Calculated properties

harmonic transition-state theory on r2SCAN+rVV10//rev-vdW-DF2 gives the surface reaction OCHCHCO_ads → OCCHCO_ads + H_ads on single-crystal Rh(100) (remark: the same calculation in rev-vdW-DF2 missed its lab check on barriers) a log10 of the forward rate constant in s⁻¹ (200 °C) of 6.3, a log10 of the forward rate constant in s⁻¹ (300 °C) of 7.6, a log10 of the forward rate constant in s⁻¹ (400 °C) of 8.5, a log10 of the backward rate constant in s⁻¹ (300 °C, per site at unit coverages) of 7.4 and a log10 of the reaction probability per collision from the gas (300 °C) of 0.0.